First-principles data

1. monoclinic ZrO2 [P21/c, monoclinic], Zn substitutional on Zr, charge -1, spin 1/2, about C1 symmetry, nucleus: Zr with 7 O at 2.08 to 2.20 Å, 2.08 Å from the atom with the most spin: HSE06 (remark: this charge is never the stable one; the isotropic part is numerically unsure by about 3 MHz; the isotropic part lacks core polarization) ⁹¹Zr isotropic hyperfine coupling constant 13.4 MHz